Relaxed structures from a DFT study of the etch step (*Ge)(*GeH)2Ge(OCH3) + H2O(g) → (*Ge)(*GeH)Ge(OCH3)(OH) + *GeH2 (H2O breaking the Ge-Ge chain bond) on Ge(110), with one H on each top Ge atom

They can include metastable forms, forms that only their symmetry keeps from distorting, and reference structures, such as a clean host or a free molecule. Many lattices were held, and may come from another functional. Learned potentials proposed many of the starting structures, and made any amorphous part.

A slab (1 C, 60 Ge, 28 H and 2 O atoms), relaxed in r2SCAN+rVV10 with the first 24 atoms held:
91
Lattice="11.9997 0 0 0 11.3135 0 0 0 27.5" pbc="T T F"
H 2 0.518 6
H 6 0.518 6
H 10 0.518 6
H 0 3.724 6
H 4 3.724 6
H 8 3.724 6
H 2 6.175 6
H 6 6.175 6
H 10 6.175 6
H 0 9.381 6
H 4 9.381 6
H 8 9.381 6
Ge 2 1.414 7.253
Ge 6 1.414 7.253
Ge 10 1.414 7.253
Ge 0 2.828 7.253
Ge 4 2.828 7.253
Ge 8 2.828 7.253
Ge 2 7.071 7.253
Ge 6 7.071 7.253
Ge 10 7.071 7.253
Ge 0 8.485 7.253
Ge 4 8.485 7.253
Ge 8 8.485 7.253
Ge 2.011 0.006 9.235
Ge 4 4.235 9.248
Ge 7.991 4.24 9.235
Ge 11.994 4.24 9.231
Ge 1.997 5.651 9.231
Ge 5.993 5.658 9.238
Ge 9.996 5.66 9.236
Ge 0.016 9.912 9.226
Ge 4.001 9.898 9.25
Ge 7.992 9.905 9.233
Ge 10 11.3 9.229
Ge 5.999 0.007 9.259
Ge 1.998 1.393 11.248
Ge 9.992 1.389 11.224
Ge 3.997 2.808 11.248
Ge 8.004 2.816 11.225
Ge 11.988 2.804 11.209
Ge 1.998 7.059 11.225
Ge 5.981 7.08 11.227
Ge 10.02 7.141 11.182
Ge 0.022 8.523 11.227
Ge 7.984 8.5 11.231
Ge 5.993 1.397 11.296
Ge 3.98 8.492 11.261
Ge 8.092 4.347 13.115
Ge 9.966 0.005 13.246
Ge 4.039 4.204 13.249
Ge 11.979 4.237 13.171
Ge 2.002 5.587 13.179
Ge 6.028 5.644 13.197
Ge 10.06 5.75 13.151
Ge 11.989 9.915 13.249
Ge 1.993 0.007 13.272
Ge 3.96 9.841 13.32
Ge 7.987 9.876 13.261
Ge 5.971 11.261 13.306
Ge 1.916 1.475 15.223
Ge 9.933 1.466 15.202
Ge 11.93 2.852 15.163
Ge 8.22 3.169 15.199
Ge 1.946 6.961 15.158
Ge 6.001 7.01 15.203
Ge 10.016 7.084 15.195
Ge 7.984 8.425 15.222
Ge 0.02 8.451 15.197
Ge 3.932 2.849 15.297
H 6.73 2.806 15.328
Ge 3.948 8.308 15.25
Ge 5.577 1.026 15.499
O 4.507 11.111 16.3
H 11.925 3.777 16.407
H 8.491 4.138 16.359
H 1.878 6.051 16.412
H 6.049 6.071 16.436
H 10.048 6.136 16.418
H 1.791 0.59 16.483
H 9.918 0.62 16.494
H 3.914 3.803 16.509
H 0.078 9.328 16.473
H 7.979 9.324 16.49
H 3.848 8.939 16.644
O 6.946 0.953 16.687
H 6.939 0.073 17.086
C 4.203 0.007 17.67
H 3.934 1.052 17.881
H 3.346 10.69 17.929
H 5.042 11.048 18.322

A slab (1 C, 60 Ge, 28 H and 2 O atoms), relaxed in r2SCAN+rVV10 with the first 24 atoms held:
91
Lattice="11.9997 0 0 0 11.3135 0 0 0 27.5" pbc="T T F"
H 2 0.518 6
H 6 0.518 6
H 10 0.518 6
H 0 3.724 6
H 4 3.724 6
H 8 3.724 6
H 2 6.175 6
H 6 6.175 6
H 10 6.175 6
H 0 9.381 6
H 4 9.381 6
H 8 9.381 6
Ge 2 1.414 7.253
Ge 6 1.414 7.253
Ge 10 1.414 7.253
Ge 0 2.828 7.253
Ge 4 2.828 7.253
Ge 8 2.828 7.253
Ge 2 7.071 7.253
Ge 6 7.071 7.253
Ge 10 7.071 7.253
Ge 0 8.485 7.253
Ge 4 8.485 7.253
Ge 8 8.485 7.253
Ge 2.007 0.004 9.235
Ge 6.001 -0.001 9.246
Ge 4 4.243 9.243
Ge 7.993 4.24 9.245
Ge 11.992 4.237 9.232
Ge 1.991 5.65 9.229
Ge 5.998 5.659 9.238
Ge 9.998 5.659 9.239
Ge 0.011 9.908 9.23
Ge 3.999 9.896 9.246
Ge 7.998 9.903 9.233
Ge 10 11.306 9.235
Ge 2.002 1.405 11.238
Ge 9.993 1.397 11.234
Ge 4.001 2.816 11.237
Ge 8.003 2.818 11.244
Ge 11.989 2.811 11.217
Ge 1.989 7.054 11.223
Ge 5.995 7.08 11.226
Ge 10.023 7.115 11.203
Ge 0.014 8.524 11.238
Ge 3.979 8.471 11.242
Ge 8.002 8.495 11.229
Ge 5.993 1.399 11.263
Ge 4.043 4.218 13.237
Ge 11.983 4.229 13.192
Ge 8.055 4.304 13.181
Ge 1.998 5.589 13.182
Ge 6.028 5.654 13.205
Ge 10.038 5.72 13.185
Ge 7.997 9.884 13.246
Ge 11.99 9.949 13.244
Ge 5.96 11.225 13.223
Ge 2.011 0.017 13.256
Ge 9.961 0.036 13.271
Ge 3.949 9.822 13.286
Ge 1.996 1.469 15.218
Ge 9.96 1.492 15.246
Ge 11.996 2.829 15.177
Ge 1.952 6.976 15.152
Ge 6.006 7.029 15.206
Ge 10.037 7.123 15.194
Ge 3.952 8.323 15.238
Ge 7.991 8.442 15.213
Ge 0.039 8.484 15.184
Ge 4.02 2.854 15.273
Ge 5.619 0.989 15.393
Ge 8.353 3.306 15.363
H 6.988 3.171 16.04
H 9.078 4.385 16.183
O 4.568 11.125 16.266
H 0.006 3.764 16.414
H 1.881 6.078 16.413
H 6.052 6.097 16.443
H 1.89 0.581 16.477
H 9.976 0.614 16.519
O 7.076 0.877 16.461
H 4.023 3.785 16.5
H 10.095 6.239 16.46
H 0.099 9.348 16.469
H 7.979 9.342 16.484
H 3.832 8.985 16.616
H 7.178 11.255 16.692
C 4.354 0.055 17.648
H 4.027 1.088 17.838
H 3.561 10.695 17.989
H 5.258 11.182 18.237

A slab (1 C, 60 Ge, 28 H and 2 O atoms), relaxed in r2SCAN+rVV10 with the first 24 atoms held:
91
Lattice="11.9997 0 0 0 11.3135 0 0 0 27.5" pbc="T T F"
H 2 0.518 6
H 6 0.518 6
H 10 0.518 6
H 0 3.724 6
H 4 3.724 6
H 8 3.724 6
H 2 6.175 6
H 6 6.175 6
H 10 6.175 6
H 0 9.381 6
H 4 9.381 6
H 8 9.381 6
Ge 2 1.414 7.253
Ge 6 1.414 7.253
Ge 10 1.414 7.253
Ge 0 2.828 7.253
Ge 4 2.828 7.253
Ge 8 2.828 7.253
Ge 2 7.071 7.253
Ge 6 7.071 7.253
Ge 10 7.071 7.253
Ge 0 8.485 7.253
Ge 4 8.485 7.253
Ge 8 8.485 7.253
Ge 2.009 0.006 9.237
Ge 4.002 4.237 9.246
Ge 7.992 4.241 9.239
Ge 11.997 4.239 9.231
Ge 1.998 5.652 9.232
Ge 5.995 5.66 9.238
Ge 9.999 5.658 9.237
Ge 0.015 9.91 9.227
Ge 4.001 9.898 9.248
Ge 7.995 9.904 9.233
Ge 10.001 11.3 9.228
Ge 6 0.003 9.255
Ge 2.003 1.395 11.249
Ge 9.997 1.39 11.223
Ge 3.999 2.812 11.243
Ge 8.004 2.806 11.227
Ge 11.992 2.806 11.211
Ge 1.998 7.063 11.223
Ge 5.988 7.084 11.223
Ge 10.02 7.127 11.192
Ge 0.019 8.524 11.231
Ge 7.994 8.498 11.229
Ge 5.991 1.392 11.288
Ge 3.983 8.489 11.255
Ge 8.061 4.325 13.129
Ge 9.966 0.007 13.244
Ge 4.037 4.214 13.241
Ge 11.979 4.245 13.168
Ge 2.001 5.598 13.181
Ge 6.021 5.65 13.192
Ge 10.044 5.736 13.169
Ge 0 9.931 13.245
Ge 2.012 0.011 13.276
Ge 3.967 9.83 13.315
Ge 7.996 9.865 13.262
Ge 5.981 11.245 13.283
Ge 1.969 1.484 15.227
Ge 9.981 1.487 15.188
Ge 11.986 2.86 15.155
Ge 1.959 6.972 15.16
Ge 6.025 7.007 15.198
Ge 10.033 7.106 15.195
Ge 3.974 8.301 15.248
Ge 7.998 8.434 15.235
Ge 0.037 8.468 15.188
Ge 3.988 2.869 15.29
Ge 8.33 3.279 15.277
Ge 5.55 0.965 15.484
H 6.94 2.998 15.864
H 8.941 4.308 16.236
O 4.33 11.154 16.186
H 11.944 3.778 16.402
H 1.878 6.063 16.412
H 6.067 6.06 16.425
H 10.097 6.19 16.439
H 1.782 0.635 16.501
H 9.937 0.635 16.484
H 3.957 3.825 16.5
H 0.087 9.342 16.467
H 7.978 9.34 16.487
H 7.596 1.134 16.634
H 3.902 8.915 16.649
O 6.766 0.663 16.768
C 4.14 11.222 17.594
H 3.224 10.675 17.836
H 4.019 0.945 17.941
H 4.983 10.775 18.129

A slab (1 C, 60 Ge, 28 H and 2 O atoms), relaxed in r2SCAN+rVV10 with the first 24 atoms held:
91
Lattice="11.9997 0 0 0 11.3135 0 0 0 27.5" pbc="T T F"
H 2 0.518 6
H 6 0.518 6
H 10 0.518 6
H 0 3.724 6
H 4 3.724 6
H 8 3.724 6
H 2 6.175 6
H 6 6.175 6
H 10 6.175 6
H 0 9.381 6
H 4 9.381 6
H 8 9.381 6
Ge 2 1.414 7.253
Ge 6 1.414 7.253
Ge 10 1.414 7.253
Ge 0 2.828 7.253
Ge 4 2.828 7.253
Ge 8 2.828 7.253
Ge 2 7.071 7.253
Ge 6 7.071 7.253
Ge 10 7.071 7.253
Ge 0 8.485 7.253
Ge 4 8.485 7.253
Ge 8 8.485 7.253
Ge 5.999 0 9.244
Ge 9.992 0.004 9.236
Ge 0.005 4.235 9.232
Ge 4.003 4.238 9.247
Ge 7.996 4.241 9.243
Ge 10.006 5.648 9.228
Ge 1.999 5.659 9.238
Ge 5.999 5.659 9.238
Ge 4.002 9.902 9.234
Ge 8 9.897 9.246
Ge 11.989 9.909 9.23
Ge 2 11.307 9.236
Ge 2.007 1.395 11.237
Ge 9.999 1.401 11.241
Ge 0.011 2.808 11.218
Ge 3.997 2.816 11.248
Ge 8.001 2.815 11.236
Ge 1.977 7.113 11.205
Ge 6.006 7.081 11.226
Ge 10.01 7.054 11.221
Ge 3.998 8.493 11.232
Ge 8.022 8.472 11.241
Ge 11.986 8.523 11.237
Ge 6.009 1.399 11.258
Ge 0.02 4.228 13.194
Ge 7.963 4.221 13.234
Ge 3.956 4.298 13.189
Ge 10.008 5.591 13.181
Ge 1.969 5.715 13.187
Ge 5.978 5.655 13.203
Ge 0.011 9.946 13.246
Ge 4.003 9.884 13.249
Ge 6.044 11.221 13.213
Ge 2.037 0.038 13.278
Ge 9.988 0.015 13.26
Ge 8.054 9.816 13.286
Ge 9.987 1.473 15.22
Ge 11.99 2.83 15.181
Ge 6.003 7.026 15.209
Ge 10.056 6.971 15.156
Ge 1.971 7.12 15.195
Ge 8.057 8.322 15.245
Ge 4.016 8.438 15.214
Ge 11.968 8.48 15.184
Ge 2.024 1.493 15.254
Ge 7.967 2.861 15.273
Ge 6.375 0.988 15.376
Ge 3.628 3.309 15.373
H 4.972 3.183 16.088
H 2.875 4.396 16.156
O 7.415 11.113 16.252
O 4.904 0.866 16.423
H 11.984 3.768 16.415
H 5.947 6.091 16.444
H 10.132 6.069 16.414
H 2.007 0.61 16.522
H 10.094 0.586 16.481
H 7.965 3.784 16.508
H 1.915 6.247 16.469
H 4.025 9.335 16.488
H 11.914 9.343 16.469
H 8.181 8.983 16.623
H 4.786 11.238 16.62
C 7.618 0.046 17.637
H 8.014 1.055 17.821
H 8.354 10.635 18
H 6.692 11.245 18.211
